{"formula": "the gas-phase dissociation Sc(OEt)3⁻ → Sc(OEt)2 + OEt⁻", "xc": "ωB97M-V//ωB97X-D3(BJ)", "remark": "not checked against measurements", "dissociation energy D_0 [eV]": 3.45}
{"formula": "clean α-Al2O3(0001) surface", "case": "band of the Hf-Cl stretch of Cl bonded to Hf (mixed with the motion of the slab's own bonds; 2 modes per cell) at the reacting site after the step HfCl4 → HfCl3* + Cl*, 1.4 nm² per periodic cell", "xc": "r²SCAN+rVV10", "remark": "other bonds also changed, which the equation doesn't show; the product may have lower forms", "avg. bond length (stretching bonds) [angstrom]": 2.319, "Cartesian harmonic force constant k coupling the two atoms along their bond [eV/Å²]": 14.4}
{"formula": "Ta3N5 glass", "case": "reaction Ta-N + HCl → Ta-Cl + H-N of one molecule with one Ta-N bond, one bond selected for low product energy, r = 1.94 Å, CN(attacked Ta) = 5 N, CN(leaving N) = 3 Ta, angles to the bond at the leaving atom 100° and 102°", "xc": "r²SCAN+rVV10", "remark": "a learned potential made the glass; the molecule falls apart with no barrier; the attacked bond doesn't fully break", "calculated Γ-point band gap of the product supercell [eV]": 1.69}
{"formula": "SnF4(001)", "case": "reaction Sn* + 4 F* + 3 SiBr4(g) → Sn vacancy + SnFBr3(g) + 3 SiFBr3(g) at a top Sn atom (originally bonded to 6 F), 1.65 nm² slab cell", "xc": "r²SCAN+rVV10", "remark": "this method missed its lab check on which materials etch", "energy change of the overall reaction per etched atom [eV]": 1.24}
{"formula": "Pca2₁ HfO2 with 6.25% La on cation sites, compensated by vacancies on 1.56% of O sites", "case": "(111) film, ε_xx = ε_yy = +1%, single SQS cell (Hf30La2O63), lowest unconstrained switching pathway found, 32 f.u. switched", "xc": "r²SCAN+rVV10", "transition-state volume per cation [Å³]": 33.98, "calculated energy band gap (at the transition state) [eV]": 4.20}
{"formula": "β-Si3N4(10-10) with surface group densities of 4.5 nm⁻² for NH2 and 4.5 nm⁻² for NH", "case": "etch step (*N)2SiF2 + HCl(g) → (*N)SiClF2 + *NH (HCl breaking the Si-N back bond; once the site has reacted with 1 HF), A_cell = 1.32 nm²", "xc": "rev-vdW-DF2//r²SCAN+rVV10", "remark": "not checked against measurements", "product energy relative to the separated reactants [eV]": -0.37}
{"formula": "diamond (carbon)", "case": "Mg-Ge pair (Mg_C–Ge_C), charge -1, spin 1/2, about Cs symmetry, nucleus: C with 2 C at 1.44 Å, 1 Mg at 1.81 Å and 1 Ge at 2.01 Å, with the most spin", "xc": "r²SCAN on HSE06 geometries", "remark": "in a test radical the isotropic part was over 25% off the all-electron value", "¹³C Fermi contact term a [MHz]": 160, "¹³C anisotropic hyperfine parameter b (A∥ = a + 2b) [MHz]": 49.1}
{"formula": "amorphous indium gallium zinc oxide with an atomic ratio of In:Ga:Zn = 1:4:1", "case": "O atom (bonded to 3 Ga; 2.88 Å from the defect) at an O vacancy holding one H (charge +1; as H on metal; the missing O was bonded to 3 Ga; nearest metals Ga at 1.7 Å, Ga at 1.9 Å, Ga at 2.4 Å, Ga at 3.6 Å and Ga at 3.8 Å)", "xc": "r²SCAN", "remark": "such values missed their lab check; a learned potential made the glass", "nuclear quadrupole coupling constant C_Q of ¹⁷O [MHz]": 4.92, "quadrupole asymmetry parameter η": 0.69}
{"formula": "4H-silicon carbide", "case": "N-C pair (N_C–C_Si), polytype 4H, total charge Q = -1, local symmetry Cs", "xc": "PBEsol at r²SCAN's lattice", "average distance between the defect C atom and 3 neighboring C atoms [angstrom]": 1.579, "⟨d(N–Si)⟩ over 3 Si neighbors of the defect N [angstrom]": 1.775}
{"formula": "reaction Ir(MeCp)(chd)* → Ir(cyclo[CH2CHCHCHCHCH])(MeCp)* + H* on Ir(211) precovered with 5.5 H per nm²", "case": "1.82 nm² cell, chd: 1,3-cyclohexadiene", "xc": "harmonic transition-state theory on RPBE//rev-vdW-DF2", "remark": "an adsorbate's ring lies on the surface, and has nearly left its metal; may be too fast, as any rise to the separated fragments isn't counted", "log₁₀ of the forward rate constant k_f (s⁻¹) at 200 °C": 7.0, "log₁₀ of the forward rate constant k_f (s⁻¹) at 300 °C": 8.1, "log₁₀ of the forward rate constant k_f (s⁻¹) at 400 °C": 8.8}
{"formula": "romarchite (tin monoxide)", "case": "Y-K pair (Y_Sn–K_Sn), charge 0, atom: O with 2 Sn at 2.14 to 2.15 Å, 1 Y at 2.15 Å and 1 K at 2.65 Å, 2.1 Å from the defect", "xc": "r²SCAN", "ground-state Bader charge of O [e]": -1.34, "defect-induced change in the Bader charge on oxygen [e]": -0.02}
{"formula": "Ru(0001) with 1 ML of H in fcc sites", "case": "N atom (in C12H33HfN4, which has no bond to the surface; bonded to H, 2 C and Hf) of reacted Hf(NEtMe)4 (turned into C12H33HfN4 (with H from the slab, with no bond to the surface)), 0.63 nm⁻² coverage", "xc": "r²SCAN ΔSCF on r²SCAN+rVV10 geometries", "remark": "not checked against measurements; other products may be lower; the hole is probably overscreened in this small cell", "core-level N 1s binding-energy shift (relative to N bonded to 2 C and Hf in gaseous Hf(NEtMe)4, after adding the adsorbate-free surface's work function) [eV]": 2.78, "final-state (screening) part of the N 1s shift (relative to N bonded to 2 C and Hf in gaseous Hf(NEtMe)4, after adding the adsorbate-free surface's work function) [eV]": -1.23}
{"formula": "RuAl (ruthenium aluminide)", "sg": "Pm-3m, No. 221", "case": "Cu_Ru-O_i pair, CsCl structure type, 108 lattice sites, pair separation 4.71 Å, no common host nearest neighbours, O with 2 Al and 3 Ru nearest neighbours", "xc": "PBEsol on rescaled r²SCAN geometries", "remark": "not checked against measurements; the interaction reaches far, so further shells and periodic images may matter", "binding energy E_b (positive values indicate an attractive interaction) [eV]": -0.067}
{"formula": "H2* → 2 H* on silicon-terminated NiSi2(111) precovered with 7.8 chlorine atoms per square nanometre", "case": "slab cell with a surface area of 1.15 nm²", "xc": "RPBE//rev-vdW-DF2", "remark": "a stray imaginary mode, so a lower structure may lie near; DFT didn't follow the whole path; it binds differently on the clean surface", "ΔΔE_TS (covered − clean, each vs. gas phase) [eV]": 0.52}
{"formula": "an extra Zr atom in hydrogenated amorphous silicon carbonitride (SiCN:H) with 39% H", "case": "charge +1, Fermi level at mid-gap, mean over cells' lowest sites", "xc": "DD-PBE0 on r²SCAN geometries", "remark": "not checked against measurements; the glass is a bond-switching model", "insertion energy relative to an isolated Zr atom [eV]": -4.90}
{"formula": "amorphous SiOₓ with x = 1.5 (modelled as Si44O66)", "case": "reaction Si-O + HCl → Si-Cl + H-O of one molecule with one Si-O bond, at one 1.63 Å bond picked for a low product, with the attacked Si bonded to 4 O, and the leaving O to 2 Si at an angle of 153° to the bond, with the molecule beside it, before it reacts", "xc": "r²SCAN+rVV10", "remark": "the glass is a bond-switching model", "r(Si_attacked–O_leaving) [angstrom]": 1.64, "distance between the attacked Si and the Cl of the molecule [angstrom]": 3.32, "separation between the incoming molecule's Cl and the transferred H [angstrom]": 1.31, "interatomic distance between the departing O and the migrating H [angstrom]": 3.87}
{"formula": "amorphous SiOₓ with x = 1.75 (modelled as Si40O70)", "case": "reaction Si-Si + NH3 → Si-NH2 + H-Si of one molecule with one Si-Si bond, at one 2.32 Å bond picked as typical, with the attacked Si bonded to 3 O and 1 Si, and the leaving Si to 2 O and 2 Si at angles of 106°, 106° and 117° to the bond", "xc": "r²SCAN+rVV10", "remark": "the glass is a bond-switching model; the search may have missed a lower form", "zero-point correction to E_TS, with the free gas and the empty glass as reference [eV]": 0.06}
{"formula": "polar Pca2_1 HfO2(111) slab between the (0001) faces of two ruthenium electrodes shorted together", "case": "6 cation planes thick, hcp Ru strained to fit the film, abrupt single-domain model, polarization counted from cubic fluorite, with 1 O removed for each outermost cation at its top interface, polarized toward the top interface", "xc": "PBEsol on r²SCAN+rVV10 geometries", "remark": "not checked against measurements", "internal electric field along the film normal (positive along the polarization) [MV/cm]": -2.1}
{"formula": "bare m-HfO2(-111)", "case": "band of the Mo-Cl stretch of Cl bonded to Mo (one mode per cell) at the reacting site after the step MoCl5 → MoCl4* + Cl*, 1.3 nm² per periodic cell", "xc": "PBEsol", "remark": "the product may have lower forms", "avg. bond length (stretching bonds) [angstrom]": 2.246}
{"formula": "a-InGaZnO4 functionalized with OH at 6.9 groups/nm²", "case": "C atom (in C2H7O3Sn; bonded to 3 H and O; one of 2 alike) of the adsorbed product of the step O-Sn(OMe)3* + H2O → O-Sn(OH)(OMe)2* + MeOH (earlier: Sn(OMe)4 monomer binds at O-H and loses OMe as MeOH), 0.86 nm⁻² coverage", "xc": "r²SCAN ΔSCF on r²SCAN+rVV10 geometries", "remark": "its lab check passed, but had no case like this; one small patch, and a learned potential made the glass; the surface is metastable, as it has a lower form; the product may have lower forms", "BE(C 1s) relative to E_vac of the surface prior to adsorption (single-line experimental calibration) [eV]": 290.97}
{"formula": "amorphous In-Ga-Zn oxide (In:Ga:Zn = 2:1:2)", "case": "H atom (neighbours Zn at 1.57 Å (which has 4 O); nearest O at 2.74 and 2.77 Å) at interstitial H (charge -1; as H on metal; nearest metals Zn at 1.6 Å, Ga at 2.9 Å, In at 3.0 Å, Zn at 3.0 Å and In at 3.5 Å)", "xc": "r²SCAN", "remark": "such values missed their lab check, which had only other elements; a learned potential made the glass; usually not the lowest form at this charge", "²H quadrupole coupling C_Q (eQV_zz/h) [MHz]": 0.062, "quadrupole asymmetry parameter η": 0.03}
{"formula": "bare Pd(111)", "case": "reaction H2O → OH* + H* (dissociative adsorption), 1.05 nm² cell", "xc": "transition-state theory on RPBE//r²SCAN+rVV10", "remark": "r2SCAN+rVV10 missed its lab check on barriers; its electronic state is in doubt", "lg(r/s⁻¹) per free surface site, gas → TS, 1 Torr, 100 °C": -11.9, "lg(r/s⁻¹) per free surface site, gas → TS, 1 Torr, 200 °C": -8.8, "lg(r/s⁻¹) per free surface site, gas → TS, 1 Torr, 300 °C": -6.8, "lg(r/s⁻¹) per free surface site, gas → TS, 1 Torr, 400 °C": -5.3}
{"formula": "rhodium (100) surface, bare before adsorption, with 13.9 × 10¹⁴ H atoms/cm² adsorbed", "case": "reaction H(g) → H(surface), 1.15 nm² slab cell", "xc": "RPBE//r²SCAN+rVV10", "remark": "r2SCAN+rVV10 missed its lab check; r2SCAN+rVV10's magnetism here may be an artefact", "mean energy change of the reaction on going from zero to this coverage [eV]": -2.61}
{"formula": "wurtzite aluminum nitride", "case": "Li-Hf pair (Li_Al–Hf_Al), charge state -1", "xc": "r²SCAN", "Q_N (Bader, single atom at r = 3.4 Å from the defect centre) [e]": -2.23, "Q_Al (Bader, single atom at r = 3.6 Å from the defect centre) [e]": 2.39, "mean QTAIM charge q(Al) of 2 atoms 4.0 Å from the centre of the defect [e]": 2.40, "Q_N (Bader, single atom at r = 4.2 Å from the defect centre) [e]": -2.40, "mean QTAIM charge q(Al) of 2 atoms 4.3 Å from the centre of the defect [e]": 2.40}